First-principles data

1. ZrMo2Al4 intermetallic in #139: r2SCAN elastic constant (C11) 284 GPa, elastic constant (C12) 114 GPa, elastic constant (C13) 69.4 GPa, elastic constant (C33) 345 GPa, elastic constant (C44) 61.5 GPa, elastic constant (C66) 132 GPa
2. BiAl2Te4 (bismuth aluminum telluride) in #126: r2SCAN+rVV10 elastic constant (C11) 41.8 GPa, elastic constant (C12) 4.8 GPa, elastic constant (C13) 10.8 GPa, elastic constant (C33) 65.8 GPa, elastic constant (C44) 17.1 GPa, elastic constant (C66) 13.1 GPa
3. SrMg3Al8 intermetallic in #156: r2SCAN elastic constant (C11) 103 GPa, elastic constant (C12) 51.0 GPa, elastic constant (C13) 36.9 GPa, elastic constant (C33) 96.3 GPa, elastic constant (C44) 30.6 GPa, elastic constant (C14) 2.5 GPa
4. TiFeGe2 (titanium iron germanide) in #55: r2SCAN elastic constant (C44) 78.9 GPa, elastic constant (C55) 83.0 GPa, elastic constant (C66) 73.8 GPa
5. ZrNiAl2 intermetallic in #63: r2SCAN elastic constant (C44) 76.1 GPa, elastic constant (C55) 135 GPa, elastic constant (C66) 82.3 GPa
6. alpha-silver antimony disulfide in #15: r2SCAN elastic constant (C44) 10.6 GPa, elastic constant (C55) 11.6 GPa, elastic constant (C66) 16.4 GPa, elastic constant (C15) -7.0 GPa, elastic constant (C25) -1.6 GPa, elastic constant (C35) -5.4 GPa
7. Mg2Pt9Zn in P4/mmm: r2SCAN elastic constant (C11) 286 GPa, elastic constant (C12) 177 GPa, elastic constant (C13) 178 GPa, elastic constant (C33) 289 GPa, elastic constant (C44) 110 GPa, elastic constant (C66) 108 GPa
8. HoAu3Al7 intermetallic in #167: r2SCAN elastic constant (C11) 185 GPa, elastic constant (C12) 75.9 GPa, elastic constant (C13) 67.7 GPa, elastic constant (C33) 245 GPa, elastic constant (C44) 82.8 GPa, elastic constant (C14) -2.0 GPa
9. L21 GeMnRh2: r2SCAN elastic constant (C11) 255 GPa, elastic constant (C12) 185 GPa, elastic constant (C44) 99.6 GPa
10. Sr3In4Al2 intermetallic in #12: r2SCAN elastic constant (C44) 31.2 GPa, elastic constant (C55) 21.1 GPa, elastic constant (C66) 34.3 GPa, elastic constant (C15) -0.1 GPa, elastic constant (C25) -3.6 GPa, elastic constant (C35) -12.1 GPa
11. Zr2Ta3Ga4 intermetallic in #14: r2SCAN elastic constant (C46) 0.7 GPa
12. Sr2Ti6O13 in C2/m: r2SCAN+U elastic constant (C46) 11.9 GPa